First-principles data

1. Li2CdSiO4 in Pnma: r2SCAN formation energy -2.4 eV per atom
2. Ti7TaN8 in Fm-3m: r2SCAN bulk modulus 302 GPa
3. Y3Ni2Al9 in Immm, (031) facet, non-spin-polarized: r2SCAN work function 3.8 eV
4. HoNiGe3 in Cmmm, (010) surface: r2SCAN (remark: on (010), next to Ge) barrier to splitting adsorbed NH3 in r2SCAN 0.83 eV, transition-state energy for splitting NH3 in r2SCAN -0.166 eV, energy of NH3's fragments side by side in r2SCAN -0.82 eV
5. MgNiO2 in I41/amd, (001) facet, sites: 1: RPA, on RPBE's structures adsorption energy of CO in the RPA -0.14 eV
6. BaPd2Ga3 in P6/mmm: r2SCAN bulk modulus 84 GPa
7. Mn6AlGe in C2/m: r2SCAN bulk modulus 76 GPa
8. SmNi2Sn2 in P21/m, (011) facet, non-spin-polarized: r2SCAN (remark: perhaps lowered by a distortion) surface energy 1.3 J/m²
9. YRuAl in Pnma, (100) facet: r²SCAN+rVV10 work function 3.1 eV
10. KCuTe2 in P21/c: r2SCAN volume 33 Å³ per atom
11. Zr2TlN in P63/mmc: r2SCAN formation energy -1.1 eV per atom
12. CaSeO3 in P21/c: HSE06 calculated least direct gap 6.07 eV